Calculated properties

gaseous GaOI⁺, doublet, cation of: iodooxogallium
functional: ωB97X-D3(BJ)
zero-point vibrational energy (ZPVE): 0.081 eV

gaseous GeHF, name: fluorogermylene
functional: ωB97X-D3(BJ)
zero-point vibrational energy (ZPVE): 0.209 eV

gaseous SiMe(NC4H8)⁻, doublet, anion of: methyl(pyrrolidino)silicon
functional: ωB97X-D3(BJ)
remark: more diffuse functions might bind the anion more; the ion is at best metastable
zero-point vibrational energy (ZPVE): 4.218 eV

gaseous CaMe2⁺, doublet, cation of: dimethylcalcium
functional: ωB97X-D3(BJ)
zero-point vibrational energy (ZPVE): 1.785 eV

gaseous Rh(CO)(NO)⁺, doublet, cation of: carbonyl(nitrosyl)rhodium
functional: ωB97X-D3(BJ)
zero-point vibrational energy (ZPVE): 0.394 eV
lowest harmonic vibrational wavenumber: 65 1/cm
ω_max (harmonic): 2287 1/cm

gaseous Ga(NEtMe)2, name: bis(ethylmethylamido)gallium
functional: ωB97X-D3(BJ)
zero-point vibrational energy (ZPVE): 6.027 eV

gaseous W(CO)(NH3)⁻, quartet, anion of: ammine(carbonyl)tungsten
functional: ωB97X-D3(BJ)
zero-point vibrational energy (ZPVE): 1.181 eV
lowest harmonic vibrational wavenumber: 62 1/cm
ω_max (harmonic): 3499 1/cm

gaseous InH3(C2H4)⁻, doublet, anion of: (ethylene)trihydridoindium
functional: ωB97X-D3(BJ)
zero-point vibrational energy (ZPVE): 1.825 eV

gaseous RhO2⁺, singlet, cation of: rhodium dioxide
functional: ωB97X-D3(BJ)
zero-point vibrational energy (ZPVE): 0.117 eV

gaseous MoMeCl5⁺, doublet, rearranged, cation of: pentachloro(methyl)molybdenum
functional: ωB97X-D3(BJ)
zero-point vibrational energy (ZPVE): 1.242 eV

gaseous Hf(NMe2)(OH)3, name: (dimethylamido)trihydroxohafnium
functional: ωB97X-D3(BJ)
zero-point vibrational energy (ZPVE): 3.215 eV

gaseous SiH3(vinyl)⁺, doublet, cation of: vinylsilane
functional: ωB97X-D3(BJ)
zero-point vibrational energy (ZPVE): 1.759 eV

gaseous ZrMe(OMe)⁺, doublet, cation of: methoxo(methyl)zirconium
functional: ωB97X-D3(BJ)
zero-point vibrational energy (ZPVE): 2.064 eV

gaseous GaF2(NH2)⁻, doublet, anion of: amidodifluorogallium
functional: ωB97X-D3(BJ)
zero-point vibrational energy (ZPVE): 0.762 eV
lowest harmonic vibrational wavenumber: 29 1/cm
ω_max (harmonic): 3595 1/cm

gaseous GaMe(nPr)⁺, singlet, cation of: methyl(propyl)gallium
functional: ωB97X-D3(BJ)
zero-point vibrational energy (ZPVE): 3.543 eV

gaseous SiEt(OMe)2⁻, singlet, anion of: ethyldimethoxosilicon
functional: ωB97X-D3(BJ)
zero-point vibrational energy (ZPVE): 4.056 eV

gaseous InCl2(NiPr2)⁺, doublet, cation of: dichloro(diisopropylamido)indium
functional: ωB97X-D3(BJ)
zero-point vibrational energy (ZPVE): 5.363 eV

gaseous Hf(OMe)4(CO)⁻, doublet, anion of: carbonyltetramethoxohafnium
functional: ωB97X-D3(BJ)
zero-point vibrational energy (ZPVE): 4.649 eV

gaseous Sn(OMe)3⁺, singlet, cation of: trimethoxotin
functional: ωB97X-D3(BJ)
zero-point vibrational energy (ZPVE): 3.419 eV

gaseous GaF3⁺, doublet, cation of: gallium trifluoride
functional: ωB97X-D3(BJ)
zero-point vibrational energy (ZPVE): 0.153 eV

gaseous Zr(SH)3, name: tris(sulfanyl)zirconium
functional: ωB97X-D3(BJ)
zero-point vibrational energy (ZPVE): 0.694 eV
lowest harmonic vibrational wavenumber: 53 1/cm
ω_max (harmonic): 2719 1/cm

gaseous MoMeF5⁺, doublet, rearranged, cation of: pentafluoro(methyl)molybdenum
functional: ωB97X-D3(BJ)
zero-point vibrational energy (ZPVE): 1.378 eV

gaseous InHF2, name: difluorohydridoindium
functional: ωB97X-D3(BJ)
zero-point vibrational energy (ZPVE): 0.260 eV

gaseous ScOBr⁻, doublet, anion of: bromooxoscandium
functional: ωB97X-D3(BJ)
zero-point vibrational energy (ZPVE): 0.083 eV